Within r2SCAN meta-GGA, Y3Sc3AsSe5 (Cm, No. 8) is found to have a mean density of states in a window of roughly ±0.4 eV centred on EF of 0.488 states/eV per atom.